Task: estimate the transition-state theory on rev-vdW-DF2//r2SCAN+rVV10 result for MoCl5 adsorbed on a full inhibitor layer of benzenethiol (bound by PhSH + NH2* → C6H5S* + NH3; 3.4 per nm²) on amorphous Si3N4 with 4.3 NH2 and 4.3 NH per nm² (1.16 nm² cell) (remark: not checked against measurements; one patch of a glass that a learned potential made; the slab has a lower form; with estimated vibrations).
Answer: log10 of the rate constant of molecular desorption in s⁻¹ (250 °C) 12.7

Task: estimate the DFT-r2SCAN result for an In atom (bonded to 6 O at 2.10 to 2.21 Å) in amorphous InGaZnO_x (In/Ga/Zn molar ratio 2/1/1) (quenched, defect-free, sample ID 7) (remark: such values missed their lab check, which had only other elements; a learned potential made the glass).
Answer: quadrupole coupling C_Q of ¹¹⁵In 101 MHz and field-gradient asymmetry η 0.47